Computed values

DFT-LDA predicts that FeNi [C2/m] has a density of states within about 0.2 eV of the Fermi level of 1.036 states/eV per atom, a mean Fermi velocity of 2.468 10⁵ m/s, a spin polarisation near the Fermi level of -53.27 % and a largest spin moment on one atom of 2.492 μB. In the lab, Fe0.5Ni0.5 (alloy, Fm-3m) shows an ordered moment of 2.54 μB (single crystal, for Fe, 300 K, disordered, neutron scattering).

r2SCAN meta-GGA gives CeNiSn [P63/mmc] (at 1.5 GPa) a change in volume of -1.787 %.

rigid-ion Morse (force field) gives Mg3O5Zn2 [C2/m] (-0.8% (001) biaxial strain) a volume of 9.2 Å³ per atom.

SevenNet-0+D3(BJ) (machine-learned potential) gives GeO8SiSn2 [Imm2] a volume of 10.6 Å³ per atom.